Calculated properties

With r2SCAN, we obtain for CaNiSi [P21/c] a cell volume per atom of 18.5 A^3/atom.
With r2SCAN, we obtain for P1 S3 Zr3 [#214] a Vzz at the Zr nucleus of -1.44 ×10²¹ V/m², a η of the EFG at Zr of 0.39, an unsigned quadrupole coupling constant (QCC) of Zr of 6.12 MHz, a highest Zr NQR frequency of 1.79 MHz, a Vzz at the P nucleus of -0.029 ×10²¹ V/m² and a η of the EFG at P of 0.00.